DFT results

At the r2SCAN ΔSCF level, the complex formed by a N vacancy defect and substitutional Zn on the Al site in wurtzite AlN (charge +2, atom: N with 3 Al at 1.85 to 1.88 Å and 1 Zn at 1.93 Å, 1.9 Å from the defect) (remark: such values missed their lab check) shows a N 1s core-electron binding energy shift (ΔCEBE) relative to the pristine lattice of 0.47 eV, a N 1s initial-state CLS vs. defect-free bulk of 0.66 eV and a core-hole screening component of the nitrogen 1s XPS chemical shift vs. the defect-free crystal of -0.19 eV.